crystal & symmetry & case & method & remark & result \\
\hline
filled beta-Mn-type Mo$_{3}$NNi$_{2}$ & - & neutral N vacancy (V$_\text{N}$), 24-atom simulation cell & vdW-DF3-opt2 & - & electronic DOS in a window of about ±0.4 eV centered on the Fermi energy 0.779 states/eV per atom \\
La$_{3}$NSeTe & P2$_{1}$/m, #11 & - & DFT (PBEsol) & - & electronic DOS in a window of about ±0.4 eV centered on the Fermi energy 0.483 states/eV per atom; isotropic shear modulus μ (Hill approximation) 27.19 GPa; Hill-averaged Young's modulus 68.73 GPa; Poisson's ratio (Voigt–Reuss–Hill average) 0.264; polycrystalline longitudinal sound velocity 3.764 km/s; transverse wave speed c$_{T}$ in a polycrystalline solid 2.131 km/s \\
Ta$_{4}$NbW$_{5}$ intermetallic & P4/mmm, #123 & - & hybrid DFT (HSE06) & - & calculated band-gap energy 0.00 eV \\
RuNi$_{2}$Al$_{3}$ intermetallic & P$\bar{3}$m1, #164 & neutral antisite Al on the Ru sublattice (Al$_\text{Ru}$), 36-atom simulation cell & MS-PBEl & - & electronic DOS in a window of about ±0.4 eV centered on the Fermi energy 0.453 states/eV per atom \\
Ti$_{4}$Mo intermetallic & P2$_{1}$/m, #11 & - & MACE-MPA-0 (machine-learned potential) & - & E$_{f}$ 0.01 eV atom⁻¹ \\
KIrTe$_{2}$ (potassium iridium telluride) & C2/m, #12 & - & DFT (r2SCAN) & doubtful & electron band mass 0.27 m_e \\
In$_{2}$BiS$_{4}$ (indium bismuth sulfide) & Imma, #74 & - & DFT (r2SCAN) & - & electronic DOS in a window of about ±0.4 eV centered on the Fermi energy 0.255 states/eV per atom \\
CaPtZn$_{3}$ intermetallic & Cmcm, #63 & - & DFT (PBEsol) & - & electronic DOS in a window of about ±0.2 eV centered on the Fermi energy 0.363 states/eV per atom; isotropic shear modulus μ (Hill approximation) 18.06 GPa; Hill-averaged Young's modulus 50.37 GPa; Poisson's ratio (Voigt–Reuss–Hill average) 0.395; polycrystalline longitudinal sound velocity 3.631 km/s; transverse wave speed c$_{T}$ in a polycrystalline solid 1.516 km/s \\
Hf$_{3}$VC$_{4}$ (hafnium vanadium carbide) & Pm$\bar{3}$m, #221 & Hf-site W (W$_\text{Hf}$), substitution level 1/12 & SOGGA & - & electronic DOS in a window of about ±0.4 eV centered on the Fermi energy 0.348 states/eV per atom \\
AlGaNSb & Cc, #9 & N-site O (O$_\text{N}$), substitution level 1/8 & DFT (r2SCAN) & - & unit-cell parameter a 7.464 Å; unit-cell parameter b 7.463 Å; cell parameter along the c axis 6.282 Å; mean dopant–neighbour distance over the 4 closest atoms 2.159 Å; per-atom volume change ΔV/V$_{0}$ 0.957 % \\
IrRh$_{4}$Al$_{5}$ intermetallic & P4/mmm, #123 & neutral Rh vacancy (V$_\text{Rh}$) (site 1 of 2), vs. pure elements, 40 atoms/cell & SevenNet-0 (machine-learned potential) & - & E$_{f}$ 1.98 eV \\
Ba2PdZn3Ga4 & P-4m2 & neutral Zn vacancy (4-fold site), 30-atom cell, from the pure elements & hybrid DFT (HSE06) & doubtful: it includes the strain energy of another functional's geometry & E$_{f}$ 0.91 eV \\